Within DFT (LDA), SbTe4 [P4/mcc] (on the lattice of NbTe4) (remark: without LO-TO splitting) is found to have a highest phonon wavenumber at q = 0 (without LO–TO splitting) of 157 1/cm.

Within PET-OMat-S (machine-learned potential), a 2D sheet of WMoTe4 (+1.6% biaxial strain in its plane) (remark: without LO-TO splitting) is found to have a highest phonon wavenumber at q = 0 (without LO–TO splitting) of 276 1/cm.

Within MACE-MPA-0 (machine-learned potential), AsSi2TaO8 [I-4m2] (remark: without LO-TO splitting) is found to have a highest phonon wavenumber at q = 0 (without LO–TO splitting) of 942 1/cm.

Rb4CrS4 [P-43m] was studied in PET-OMat-S (machine-learned potential) (remark: without LO-TO splitting), where its highest phonon wavenumber at q = 0 (without LO–TO splitting) equals 371 1/cm.